Simulation summary

We ran PET-MAD-S 1.6 (machine-learned potential) on Ti4ZnGeC2 (space group P-6m2) and found that its shear modulus (Hill average) is 83.44 GPa, its Young's modulus (Hill average) is 208.6 GPa, its elastic constant C11 is 265.0 GPa, its elastic constant C12 is 79.91 GPa, its elastic constant C13 is 84.63 GPa and its elastic constant C33 is 226.8 GPa. We ran DFT-LDA on Nb substituting for Y in A-type Y2O3 (space group P-3m1) (1 in 18) (remark: doubtful: it includes the strain energy of another functional's geometry) and found that its substitution energy is 5.14 eV. We ran r²SCAN+SOC on Ge incorporated on the Al sublattice in Al2Co (space group P4/mmm, No. 123) (1 out of 16) and found that its density of states within about 0.4 eV of the Fermi level is 0.424 states/eV per atom. When Pd3Ti5V (space group Fmm2, No. 42) is calculated with r²SCAN, the density of states within about 0.4 eV of the Fermi level is 0.860 states/eV per atom and the energy of mixing from Ti2Pd and V2Pd in the I4/mmm structure is 6.996 meV/atom. We ran r²SCAN+D3(BJ)-ATM on neutral antisite Ge on the P sublattice in GeNaP (space group P3m1, No. 156) (72-atom cell, chemical potentials of the pure elements) and found that its formation energy is 1.30 eV. We ran PBEsol+DMFT on Cu2NiO4Sn (space group P2/m, No. 10) and found that its largest lasting moment of a d shell in the paramagnet is 1.890 μB and its largest instantaneous moment of a d shell is 1.921 μB. We ran rVV10 on Hf2S3Se3Zr (space group P31m, No. 157) and found that its bulk modulus is 37 GPa. We ran DFT-LDA on Tc incorporated on the Mn sublattice in MnO4Rb (space group Pnma, No. 62) (1 out of 4) and found that its calculated widest gap near the Fermi level is 2.266 eV and its calculated gap between filled and empty levels is 2.266 eV.